{"compound": "GaAlN2", "space_group": "P3m1", "system": "ordered P3m1 structure with 25% unlike-atom pairs", "method": "LAK", "remark": "doubtful: it includes the strain energy of another functional's geometry", "formation energy [eV per atom]": -1.1}
{"compound": "Ag7Tl", "space_group": "Fm-3m", "method": "SevenNet-0 (machine-learned potential)", "formation energy [eV per atom]": 0.1}
{"compound": "Nb4Al", "space_group": "Fmmm", "method": "vdW-DF2", "remark": "doubtful: it includes the strain energy of another functional's geometry", "formation energy [eV per atom]": -0.1}
{"compound": "Zr2Nb2AlGa", "space_group": "Imma", "method": "MACE-MPA-0 (machine-learned potential)", "formation energy [eV per atom]": -0.4}